DFT results

## CaPt5Zn2 in I4/mmm
r2SCAN results
ρ_calc: 15.28 g/cm³
ΔE vs. competing phases: 109 meV/atom
cohesive energy: 4.80 eV/atom
density of states at the Fermi level: 0.41 per eV per atom

## Sr3Co2O5Cl2 in Ccce
r2SCAN+U results
ρ_calc: 4.76 g/cm³
ΔE vs. competing phases: -6 meV/atom

## CsMn4As3 in P4/mmm
r2SCAN results
ρ_calc: 5.04 g/cm³
ΔE vs. competing phases: -68 meV/atom
cohesive energy: 3.36 eV/atom

## LaVON2 in Pc
r2SCAN+D4 results
ρ_calc: 6.47 g/cm³

## Cu3NiS4 in P-43m
r2SCAN results
ρ_calc: 4.17 g/cm³
cohesive energy: 3.75 eV/atom
density of states at the Fermi level: 0.533 per eV per atom

## CaCO3-IIIb in P-1
r2SCAN results
ρ_calc: 2.77 g/cm³
cohesive energy: 6.07 eV/atom
measured: CaCO3 (R-3c): cohesive energy = 2850 kJ/mol (standard enthalpy of atomisation); CaCO3 (calcite, R-3c): density = 2.7 g/cm³

## CsKAg2Cl4 in I-4
r2SCAN+rVV10 results
ρ_calc: 3.83 g/cm³
ΔE vs. competing phases: 62 meV/atom
cohesive energy: 3.10 eV/atom

## TlAl2AsO6 in C2/m
r2SCAN+rVV10 results
ρ_calc: 5.21 g/cm³
ΔE vs. competing phases: 75 meV/atom
cohesive energy: 5.26 eV/atom

## ScRh2B2 in Fddd
r2SCAN results
ρ_calc: 6.71 g/cm³
cohesive energy: 6.10 eV/atom
density of states at the Fermi level: 0.441 per eV per atom

## Na3Co4Ge4 in I-43m
PBEsol results
ρ_calc: 5.48 g/cm³
density of states at the Fermi level: 0.66 per eV per atom

## MgPb5 in R-3c
r2SCAN results
ρ_calc: 9.89 g/cm³
ΔE vs. competing phases: 58 meV/atom
cohesive energy: 2.62 eV/atom
density of states at the Fermi level: 0.51 per eV per atom

## As2Cl4 in P-1
r2SCAN+D4 results
ρ_calc: 2.73 g/cm³
ΔE vs. competing phases: 54 meV/atom